Calculated properties

ωB97M-V//r2SCAN+rVV10 run on hexafluorobutadiene adsorbed on bare hexagonal La2O3(0001), coverage 0.83 per nm², intact (remark: not checked against measurements; at best metastable, as a reacted form is lower in r2SCAN+rVV10) finished: adsorption energy E_ads (negative = exothermic) = -1.99 eV
optB88-vdW//rev-vdW-DF2 run on CH2CNH adsorbed on the Co/Si-terminated CoSi2(110) surface (remark: the same calculation in rev-vdW-DF2 missed its lab check) finished: E_ads (negative if bound) = -2.43 eV, reaction energy to form it from the gases CH4, NH3 and H2 = 1.81 eV
RPBE//rev-vdW-DF2 run on NH3(ad) on a Mo(110) slab preloaded with 2.3 C5H4Et groups per nm², A = 1.75 nm² (remark: the same calculation in rev-vdW-DF2 missed its lab check on clean surfaces) finished: E_ads (negative if bound) = 0.20 eV
optB88-vdW//rev-vdW-DF2 run on Si3H8 adsorbed on Si-terminated tetragonal MoSi2(112) precovered with 6.5 Br per nm², 1.24 nm² cell (remark: the same calculation in rev-vdW-DF2 missed its lab check on clean surfaces; the surface itself rearranges; the layer has a lower arrangement that the search missed) finished: E_ads (negative if bound) = -0.60 eV, coverage-induced change in adsorption energy from the clean surface (positive if weaker) = 0.04 eV
ωB97M-V//r2SCAN+rVV10 run on TSA/clean GaN(10-10), adsorbed as the whole molecule, 1.01 per square nanometre (remark: not checked against measurements; at best metastable, as a reacted form is lower in r2SCAN+rVV10) finished: adsorption energy E_ads (negative = exothermic) = -1.16 eV
rev-vdW-DF2 run on HfF4(ads) on HfSi(210) (Si-term., b < c < a) (remark: this method missed its lab check) finished: E_ads (negative if bound) = -2.27 eV, energy of formation from Hf(s), HF(g) and H2(g) = -8.66 eV
optB88-vdW//rev-vdW-DF2 run on Rh(acac)3 adsorbed on Rh(211) precovered with 1.1 acac per nm², 1.78 nm² cell, acac: acetylacetonate (remark: the same calculation in rev-vdW-DF2 missed its lab check on clean surfaces) finished: E_ads (negative if bound) = -2.95 eV, coverage-induced change in adsorption energy from the clean surface (positive if weaker) = 0.03 eV
ωB97M-V//r2SCAN+rVV10 run on N2O on hydroxylated rutile SnO2(110) (4.7 terminal OH, 4.7 bridging OH per nm²), adsorbed as the whole molecule, 0.78 per square nanometre (remark: not checked against measurements; depends on the slab's thickness) finished: adsorption energy E_ads (negative = exothermic) = -0.30 eV
vdW-DF2 run on HBr adsorbed on Cu(100) with 0.5 ML Cl in fourfold hollow sites, c(2×2), adsorbed as the whole molecule, 0.99 per square nanometre (remark: not checked against measurements) finished: adsorption energy E_ads (negative = exothermic) = -0.18 eV
rev-vdW-DF2//r2SCAN+rVV10 run on Zr(NMe2)4 adsorbed on bare MgO(100), adsorbed as the whole molecule, 0.71 per square nanometre (remark: not checked against measurements) finished: adsorption energy E_ads (negative = exothermic) = -1.46 eV
HSE06-D3//r2SCAN+rVV10 run on Si2Cl6 adsorbed on hydroxylated m-HfO2(001), 7.6 bridging OH nm⁻², adsorbed as the whole molecule, 0.95 per square nanometre (remark: not checked against measurements; partly dissociated, with a bond stretched by over 18%) finished: adsorption energy E_ads (negative = exothermic) = -2.46 eV
rev-vdW-DF2//r2SCAN+rVV10 run on CoCp2 adsorbed on hydroxylated wurtzite ZnO(0001), with 5.6 bridging OH per nm², adsorbed as the whole molecule, 0.92 per square nanometre (remark: not checked against measurements; the slab has an unscreened polarization field; at best metastable, as a reacted form is lower in r2SCAN+rVV10) finished: adsorption energy E_ads (negative = exothermic) = -0.57 eV
rev-vdW-DF2 run on AlH3(N(CH3)3) adsorbed on Al-terminated Al3Ti(110) precovered with 10.0 Cl per nm², A = 1.4 nm² (remark: this method missed its lab check on clean surfaces; the surface itself rearranges; an adsorbed state may be short-lived; it may split as it lands; the layer has a lower arrangement that the search missed; may include a further rebuilding of the surface) finished: E_ads (negative if bound) = -1.40 eV, coverage-induced change in adsorption energy from the clean surface (positive if weaker) = 0.06 eV
r2SCAN+rVV10 run on HBr/α-quartz SiO2(10-10) with 7.6 vicinal Si–OH groups per nm², adsorbed as the whole molecule, 0.76 per square nanometre (remark: this method missed its lab check) finished: adsorption energy E_ads (negative = exothermic) = -0.36 eV
optB88-vdW//rev-vdW-DF2 run on atomic Br adsorbed on Sc/Si-terminated ScSi(010) (axes c < a < b) (remark: the same calculation in rev-vdW-DF2 missed its lab check) finished: E_ads (negative if bound) = -4.42 eV, energy of formation from HBr(g) and H2(g) = -2.79 eV
rev-vdW-DF2 run on SiH(CH3)3 adsorbate on Ir(111) predosed with 1.9 hfac per square nanometre, 1.61 nm² cell, hfac: hexafluoroacetylacetonate (remark: this method missed its lab check on clean surfaces) finished: E_ads (negative if bound) = -0.59 eV